DFT results

Formula	Symmetry	Case	Theory	Remark	Result
rhombohedral cadmium metastannate	R-3c, no. 167	(0001) in-plane biaxial strain of +2%, no out-of-plane cell relaxation	PBEsol	-	threshold energy for strong absorption (10 per micrometer) 2.487 eV; reflectance at 589 nm 18.25 %; real part of the complex refractive index at 589 nm 2.426; imaginary refractive index (589 nm) 0.363; real part of the complex refractive index at 193 nm 2.002; imaginary refractive index (193 nm) 0.851
tetragonal Cu3Ag	I4/mmm, no. 139	in the unit cell of Cu3In	HISS	doubtful	mean Fermi speed 13.74 10⁵ m/s
triclinic MnC18N5H16O4	P-1, no. 2	+4.5% axial strain in the [001] direction	r2SCAN+SOC	-	maximum site-projected spin moment 3.647 μ_B; largest magnitude of the atomic orbital moment μL 0.016 μ_B
tetragonal Tl2MnSnTe4	I-42m, no. 121	(001) in-plane biaxial strain of +2%, no out-of-plane cell relaxation	r2SCAN	-	total magnetic moment per atom 0.00 μB/atom
trigonal ZrSiC2	P3m1, no. 156	biaxial ε∥ = -1.5%, (0001) plane	MACE-MPA-0 (machine-learned potential)	-	V/N 13.3 Å³/atom
tetragonal RbKCdO2	I4mm, no. 107	biaxial ε∥ = -3%, (001) plane	LDA	-	electron effective mass m* 0.61 m₀
NbPt6Sn	P4/mmm	-	HSE06	-	calculated bandgap energy 0.00 eV
tetragonal KGdRu2O6	P4/mmm, no. 123	-	SevenNet-l3i5 (machine-learned potential)	-	wavenumber of the lowest-lying optical phonon at the Brillouin zone centre (negative if imaginary) -83.72 cm^-1